Simulation summary

Task: estimate the r2SCAN+D4 result for GeSb2Po2Te2 (space group R-3m).
Answer: bulk modulus B_0 31 GPa

Q: What does r²SCAN give for Co5Ni6Al (space group Pmmm)?
A: The bulk modulus B_0 is 212 GPa.

Task: estimate the r2SCAN+U+rVV10 result for hematite (iron sesquioxide).
Answer: bulk modulus B_0 220 GPa
In experiments on it, the bulk modulus is 206.6 GPa (hematite, 298 K, adiabatic).

Q: What does r²SCAN give for Gd3Sc5O12 (space group Ia-3d)?
A: The bulk modulus B_0 is 145 GPa.

Q: What does r²SCAN give for MoMn4C2 (space group C2/c)?
A: The bulk modulus B_0 is 147 GPa.

Task: estimate the r2SCAN+U+rVV10 result for CoB2O3F(NO3) (space group R3).
Answer: bulk modulus B_0 50 GPa

Task: estimate the r2SCAN+U result for Y12Cu11WO28 (space group P1).
Answer: bulk modulus B_0 124 GPa

Task: estimate the r²SCAN result for Al3O4(OH) (space group Cc).
Answer: bulk modulus B_0 152 GPa

Q: What does r2SCAN+rVV10 give for Sr5Bi6NiO12Br6 (space group Amm2)?
A: The bulk modulus B_0 is 47 GPa.

Q: What does r2SCAN+rVV10 give for LiMgVO4 (space group Cmcm)?
A: The bulk modulus B_0 is 108 GPa.

Task: estimate the r²SCAN result for V6ZnIn (space group P4/mmm).
Answer: bulk modulus B_0 136 GPa

Q: What does r²SCAN give for Fe4CoPt3 (space group P4/mmm)?
A: The bulk modulus B_0 is 206 GPa.